Computed values

[DD-PBE0 on HSE06 geometries] monoclinic HfO2, defect pair of an In substitutional on Hf and a S substitutional on O (In_Hf–S_O), charge 0, spin 1/2, on the O site with 3 Hf at a mean 2.08 Å, about C1 symmetry, nucleus: S with 1 In at 2.36 Å, 2 O at 2.36 to 2.62 Å and 3 Hf at 2.46 to 2.84 Å, part of the defect and with the most spin (remark: this charge is never the stable one; the isotropic part lacks core polarization): isotropic ³³S hyperfine coupling a = 35.0 MHz, axial ³³S hyperfine coupling b (A∥ = a + 2b) = 50.1 MHz
[HSE06] ZB GaAs, defect pair of a S substitutional on As and a vacant Ga site (S_As–Va_Ga), charge -1, spin 1/2, about Cs symmetry, nucleus: S with 3 Ga at 2.37 Å, part of the defect, 3.93 Å from the atom with the most spin (remark: the isotropic part lacks core polarization): isotropic ³³S hyperfine coupling a = -0.59 MHz, axial ³³S hyperfine coupling b (A∥ = a + 2b) = 0.32 MHz
[DD-PBE0 on HSE06 geometries] 2H-AlN, defect pair of a S substitutional on N and a vacant Al site (S_N–Va_Al), charge -1, spin 1/2, about C1 symmetry, nucleus: S with 3 Al at 2.21 to 2.24 Å, part of the defect, 3.0 Å from the atom with the most spin (remark: the isotropic part lacks core polarization): isotropic ³³S hyperfine coupling a = 24.3 MHz, axial ³³S hyperfine coupling b (A∥ = a + 2b) = 4.45 MHz